We ran PBE on the Cu$_2$InSb(11$\bar{2}$0) surface (P$\bar{6}$m2) (film 6.3 angstroms in thickness) and found that its density of states within about 0.2 eV of the Fermi level is 0.594 states/eV per atom.
When the Al$_2$Co$_3$Cu$_3$(10$\bar{1}$0) surface (R$\bar{3}$m) (film 4.7 angstroms in thickness) is calculated with PBE, the net moment is 0.45 μB/atom.
We ran PBE on the C$_3$HfTa$_2$(10$\bar{1}$0) surface (P$\bar{3}$m1) (film 8.3 angstroms in thickness) and found that its mean distance to the nearest neighbour is 2.096 Å, its distance between the film's outermost nuclei is 7.098 Å and its shortest distance between two atoms is 1.993 Å.
When a neutral Al interstitial in Al$_5$InSb$_6$ (C222) (supercell size: 24 atoms) is calculated with PBEsol, the largest shift of a host atom is 2.635 Å.
When As$_2$CdO$_6$ (P$\bar{3}$1m) is calculated with HSE06@PBE, the calculated band gap is 3.76 eV.
When the NTi(1 1 0) surface (film 6.0 angstroms in thickness) is calculated with PBE, the surface energy is 2.70 J/m2.
When the ordered Mg$_{0.2}$Hg$_{0.8}$S(1 0 0) surface (I$\bar{4}$m2) (film 6.2 angstroms in thickness) is calculated with PBE+D3, the ionization energy is 5.24 eV.
We ran PBEsol on Bi replacing Ge (next to 4 Si) in ordered Si$_{0.5}$Ge$_{0.5}$ (P$\bar{3}$m1) (1/16 substitution) and found that its substitution energy is 1.49 eV.
When the O$_7$Sc$_2$SiTi(0 1 0) surface (Cm) (film 13.2 angstroms in thickness) is calculated with PBE, the mean distance to the nearest neighbour is 1.788 Å, the distance between the film's outermost nuclei is 12.14 Å and the shortest distance between two atoms is 1.634 Å.
We ran MEAM (force field) on the Pt2Mo-type Ni$_2$V(0 0 1) surface (film 11.4 angstroms in thickness) and found that its surface energy is 2.44 J/m2.
We ran PBE on O replacing N in InN (1/18 substitution) and found that its lattice constant a is 3.589 Å, its lattice constant c is 5.807 Å, its mean distance from the doped site to its 4 nearest neighbours is 2.262 Å and its change in volume per atom is 0.628 %.
We ran PBE on a neutral Hf-site vacancy in B1 CHf (32-site supercell, μ_Hf at the Hf-rich limit) (remark: doubtful: it includes the strain energy of another functional's geometry) and found that its defect formation energy is 8.91 eV.
When an isolated sheet of CdCl$_6$Ti (C2) (2 monolayers) is calculated with PBE+D3(BJ), the cleavage energy is 0.19 J/m2.
We ran PW91 on Cd$_6$SSe$_4$Te (Cm) (remark: doubtful: it includes the strain energy of another functional's geometry) and found that its energy of formation is -0.59 eV/atom.
We ran PBEsol on ZnHfO3 (R3c) and found that its hole mass (harmonic mean over directions) is 2.685 m_e, its shear modulus (Hill average) is 79.30 GPa, its Young's modulus (Hill average) is 208.7 GPa, its elastic constant C11 is 314.9 GPa, its elastic constant C12 is 154.6 GPa and its elastic constant C13 is 129.3 GPa.
We ran LDA on CdMg$_2$Se$_6$Zn$_3$ (P31m) and found that its energy of formation is -0.81 eV/atom.